DFT results

Formula; Space group; System; Theory; Remark; Result
Ta8BP3; P422; -; PET-MAD-S 1.6 (machine-learned potential); -; "transverse acoustic velocity vT in polycrystalline form 3.006 km/s; elastic-constant Debye temperature TD 404.6 K"
MgYAuAg; F-43m; (110) surface, 7.3 Å film; HSE12+SOC; -; electron work function 3.32 eV
monoclinic VSn2PtSe8; P2/m; Bi_Se (next to 1 Pt and 2 Sn), 1 in 16; HSE03; -; "total spin moment per cell 3.507 μ_B; largest atomic spin magnetic moment 1.917 μ_B"
monoclinic Co5Ni3Si4; Pm; V_Ni^{0} (site 2 of 3), 24-atom cell, from the pure elements; HSE06; doubtful: it includes the strain energy of another functional's geometry; E_form 1.21 eV
Zr2N; I41/amd; (001) surface, 7.1 Å film; MS1; -; electron work function 3.16 eV
C54 TiSi₂; Fddd; K at the Ti position, 25% K; HISS; -; density of states N(E) averaged over approximately EF ± 0.4 eV 0.314 states/eV per atom
rhombohedral In7P2As4Sb; R3m; V_In^{0} (site 1 of 7), 42-atom cell; PBEsol; doubtful: it relaxed to a cell whose proportions differ from the given one's by over 8%; "total spin moment per cell 0.778 μ_B; largest atomic spin magnetic moment 0.152 μ_B"
Ca5Ag; P4/mmm; -; PET-OMAD-S (machine-learned potential); -; heat of formation -0.09 eV per atom
hexagonal Mo3Ru5; P-6m2; Fe_Mo (site 2 of 2), 16.7% Fe; PBEsol; -; density of states N(E) averaged over approximately EF ± 0.4 eV 0.968 states/eV per atom
trigonal Al3BN2P2; P3m1; (11-20)-oriented surface, 8.2 Å film; r2SCAN; -; "⟨dNN⟩ 1.843 Å; film thickness (nucleus to nucleus) 8.110 Å; minimum nearest-neighbour distance 1.404 Å"
tetragonal Mg4MnSTe4; I-4; (1 0 0)-oriented surface, 19.7 Å film; HSE06; -; calculated E_gap 1.85 eV
CsNa2H2F; Immm; (010) surface, 6.9 Å film; HISS+SOC; -; calculated E_gap 4.41 eV